First-principles data

According to HSE06, ScY₂AlGaN₅ (Cm) has a formation energy of -1.29 eV per atom.